Simulation summary

Calculations on F in an interstitial site at the Ru(0001)/B20 CoSi(001) coincidence interface (one solute atom per 0.96 nm², matched at 5:15 surface cells, rotated by 11.6°, Ru strained by 2.5% and -1.4%) with RPBE (remark: not checked against measurements; an idealized interface, with no sites tried inside the Ru; the interface was relaxed in a higher electronic state) yield a segregation energy from an interstitial site in bulk CoSi (negative if bound) (most stable site) of -2.52 eV.